Simulation summary

formula & system & functional & remark & Fermi level position with respect to the valence band edge (E_F − E_v) [eV] & optical effective mass of electrons m*_opt [m_e] & plasma energy E_p without background dielectric screening [eV] \\
\hline
α-Ga2O3 (R-3c) with Sn on 6.25% of the Ga sites (2.6×10²¹ cm⁻³) & periodic array of neutral dopants, at the undoped r2SCAN lattice, no spin-orbit coupling & LAK on r2SCAN geometries & the same calculation in HSE06 missed its lab check & 5.412 & 0.548 & 2.55 \\